compound & space group & method & result \\
\hline
CsAgMgS2 & Cmme & r²SCAN+rVV10 & effective mass of holes in the a direction 0.35 m₀; m$_{h}$* (∥ c) 1.1 m₀; hole mass along the b-axis 25 m₀ \\
Rb$_{2}$SnW$_{3}$O$_{12}$ & C2, no. 5 & DFT (r2SCAN) & hole eff. mass (5° from [10$\bar{1}$]) 3.9 m₀; hole effective mass at 25° from the normal to the ab plane 7.4 m₀; hole mass along the b-axis 8.3 m₀ \\
CaAl$_{4}$Si$_{2}$O$_{11}$ & Cc, no. 9 & DFT (r2SCAN) & hole effective mass at 10° from the normal to the ab plane 1.6 m₀; effective hole mass along a direction 10° from the a axis 2.1 m₀; hole mass along the b-axis 2.2 m₀ \\
SnSi(PO4)2 & C2/m & DFT (r2SCAN) & hole eff. mass (5° from c) 2.3 m₀; hole mass along the b-axis 3.3 m₀; hole effective mass at 5° from the normal to the bc plane 8.7 m₀ \\
Rb4Pr3BiS8 & R-3m & r²SCAN+rVV10 & hole effective mass in the ab plane 1.2 m₀; m$_{h}$* (∥ c) 12 m₀ \\
Tl$_{3}$Mn$_{2}$SnBr$_{9}$ & P$\bar{3}$m1, no. 164 & r²SCAN+U+rVV10 & hole effective mass in the ab plane 1.3 m₀; m$_{h}$* (∥ c) 4.8 m₀ \\
MgC2S2O6F6 & R-3 & r²SCAN+rVV10 & hole effective mass in the ab plane 9.3 m₀ \\
KLiPO$_{3}$F·H$_{2}$O & P2$_{1}$/c, no. 14 & DFT (r2SCAN) & hole mass along the b-axis 28 m₀; hole effective mass at 22° from the normal to the bc plane 28 m₀ \\
C$_{7}$H$_{5}$N$_{3}$O$_{6}$ & P$\bar{1}$, no. 2 & r²SCAN+rVV10 & hole mass m$_{h}$ at 12° off the b-axis 4.7 m₀; effective hole mass along a direction 22° from the a axis 9.4 m₀; hole effective mass at 12° from the normal to the ab plane 20 m₀ \\
Ac$_{3}$Ga$_{5}$SnO$_{14}$ & P321, no. 150 & DFT (r2SCAN) & hole effective mass in the ab plane 3.2 m₀; m$_{h}$* (∥ c) 8.1 m₀ \\
K$_{2}$DyTmTe$_{4}$ & P2/m, no. 10 & r²SCAN+rVV10 & effective mass of holes in the a direction 0.36 m₀; hole mass along the b-axis 0.36 m₀; effective mass of holes along c* 2.3 m₀ \\
C$_{14}$H$_{12}$F$_{2}$N$_{4}$S$_{2}$ & P$\bar{1}$, no. 2 & r²SCAN+rVV10 & effective hole mass along a direction 5° from the a axis 12 m₀; hole effective mass at 15° from the normal to the ac plane 20 m₀ \\
CuBS2 & I-42d & DFT (r2SCAN) & hole effective mass in the ab plane 1.0 m₀; m$_{h}$* (∥ c) 0.91 m₀ \\
In$_{3}$AlF$_{6}$ & Immm, no. 71 & DFT (r2SCAN) & effective mass of holes in the a direction 2.0 m₀; m$_{h}$* (∥ c) 5.2 m₀; hole mass along the b-axis 8.8 m₀ \\
RbOsHBr$_{6}$ & P1, no. 1 & r²SCAN+rVV10 & hole effective mass at 5° from the normal to the bc plane 3.3 m₀; hole mass m$_{h}$ at 14° off the b-axis 4.4 m₀; hole eff. mass (12° from c) 18 m₀ \\
LiV2F10·2H2O & P1 & r²SCAN+U+rVV10 & effective hole mass along a direction 8° from the a axis 4.3 m₀; hole effective mass at 10° from the normal to the ac plane 12 m₀ \\
Cs3MoF8 & I-42m & r²SCAN+U & hole effective mass in the ab plane 24 m₀ \\
ScInSe$_{2}$ & R$\bar{3}$m, no. 166 & r²SCAN+rVV10 & hole effective mass in the ab plane 0.42 m₀; m$_{h}$* (∥ c) 0.11 m₀ \\
In$_{3}$I$_{2}$Cl & I4/mmm, no. 139 & r²SCAN+rVV10 & hole effective mass in the ab plane 0.24 m₀; m$_{h}$* (∥ c) 1.0 m₀ \\
sodium germanide (NaGe) & C2/c, no. 15 & DFT (r2SCAN) & hole mass along the b-axis 0.30 m₀; hole eff. mass (4° from [101]) 1.6 m₀; hole effective mass along [10$\bar{1}$] 12 m₀ \\
Al(NO3)(SeO4)·7H2O & P-1 & r²SCAN+rVV10 & hole mass m$_{h}$ at 4° off the b-axis 34 m₀ \\
Li$_{2}$B$_{2}$O$_{4}$(OH)$_{4}$ & P2$_{1}$/c, no. 14 & r²SCAN+rVV10 & m$_{h}$* (∥ c) 3.1 m₀; hole mass along the b-axis 3.6 m₀ \\
Rb6US6 & R-3, #148 & r²SCAN+rVV10 & hole effective mass in the ab plane 3.4 m₀; m$_{h}$* (∥ c) 5.2 m₀ \\
C$_{12}$H$_{6}$Cl$_{4}$ & C2/c, no. 15 & r²SCAN+rVV10 & hole mass along the b-axis 1.5 m₀; m$_{h}$* (∥ c) 4.8 m₀ \\